Simulation summary

1. Ni4CuSe8 in F-43m: SevenNet-0 (machine-learned potential) bulk modulus 56 GPa